Task: estimate the SevenNet-l3i5 (machine-learned potential) result for Cd4S2SeTe (P4mm) (remark: doubtful: it includes the strain energy of another functional's geometry).
Answer: formation enthalpy -0.43 eV per atom

Task: estimate the PET-MAD-S 1.6 (machine-learned potential) result for ordered Ta0.5Nb0.5P (Imm2).
Answer: cell volume per atom 15.8 Å³/atom

Task: estimate the PBEsol result for InLiO (P4/mmm).
Answer: DOS within ~0.4 eV of EF 0.165 states/eV per atom

Q: What does PBE give for Bi4CdInSr2 (I-4m2)?
A: The cell volume per atom is 32.1 Å³/atom.

Q: What does RPBE give for Ge2Ni3PtSi2 (Pm) (remark: doubtful: it includes the strain energy of another functional's geometry)?
A: The formation enthalpy is -0.41 eV per atom.

Q: What does PET-OMAD-S (machine-learned potential) give for Al2Ga3InP6 (Cm)?
A: The θD^el is 394.2 K.

Q: What does MACE-MPA-0 (machine-learned potential) give for K2ZnZrO4 (F-43m)?
A: The cell volume per atom is 22.8 Å³/atom.

Task: estimate the PBE result for SnGeN2 (P21/c).
Answer: hole effective mass mh* harmonically averaged over directions 0.687 m₀

Task: estimate the SevenNet-l3i5 (machine-learned potential) result for BaC2Cl2N2S2Sn (Pm).
Answer: formation enthalpy -0.69 eV per atom

Task: estimate the GFN1-xTB (tight binding) result for spinel CdGa2O4 (Fd-3m).
Answer: cell volume per atom 12.3 Å³/atom

Task: estimate the LDA result for CuO (P42/mmc).
Answer: DOS within ~0.2 eV of EF 0.531 states/eV per atom and mean magnitude of the group velocity on the Fermi surface 3.128 10⁵ m/s

Task: estimate the PBE+D3 result for ordered CdS0.5Se0.5 (R3m) (+1.5% (0001) biaxial strain, out-of-plane dimension fixed) (remark: without LO-TO splitting).
Answer: highest optical phonon frequency at Γ 249 cm-1

Q: What does PBEsol give for Br3Cl3Cs2Sn2 (P4mm) (-0.8% (110) biaxial strain)?
A: The me* is 0.31 m₀.

Task: estimate the PBEsol result for ordered NbSe0.5S0.5 (P-6m2) (remark: without LO-TO splitting).
Answer: highest optical phonon frequency at Γ 347 cm-1

Q: What does PBEsol give for an ultrathin sheet of Hf2Se6Ti (uniaxially strained by +2% along a shortest lattice vector, transverse dimensions unchanged)?
A: The electron work function is 5.31 eV.

Task: estimate the PBEsol result for GeIrRu (P63/mmc).
Answer: mass density 14.56 g/cm³, mean distance to the closest neighbouring atom 2.525 Å, lattice parameter along the a axis 4.238 Å, unit-cell parameter c 5.364 Å and ⟨d⟩ from the Ru site to its 3 NNs 2.447 Å